r²SCAN with a full core hole predicts that an O atom (neighbours Ga at 1.88 Å (which has 4 O), In at 2.12 Å (5 O), In at 2.18 Å (5 O); 2.89 Å from the defect) at an O vacancy (charge +2; the missing O was bonded to 3 In; nearest metals In at 2.3 Å, In at 2.4 Å, In at 3.0 Å, Ga at 3.5 Å and In at 3.6 Å) in low-density a-InGaZnO₄ (ρ = 5.53 g/cm³) (1 eV smearing, energy calibration from the experimental ZnO peak position) (remark: not checked against measurements; a learned potential made the glass; includes a lasting rearrangement of the glass) has an oxygen K-edge photoabsorption cross section at peak 1 of 2 of 0.93 Mb and a σ_abs at O K-edge peak 2 of 2 of 0.71 Mb.